tetragonal La2Co2S5 (P-4m2, no. 115); r²SCAN+rVV10; magnetic moment per atom 0.00 μ_B/atom
tetragonal Sr2LaSi (P42/n, no. 86); DFT (r2SCAN); magnetic moment per atom 0.00 μ_B/atom
Ti2NbAl2 (C2/m); DFT (r2SCAN); magnetic moment per atom 0.00 μ_B/atom
CdGa2SnSb4 (I-4); r²SCAN+rVV10; magnetic moment per atom 0.00 μ_B/atom